First-principles data

optB88-vdW predicts that orthorhombic intermetallic AgInSn₂ (space group Pmm2) (remark: doubtful: it includes the strain energy of another functional's geometry) has a heat of formation of 0.06 eV per atom.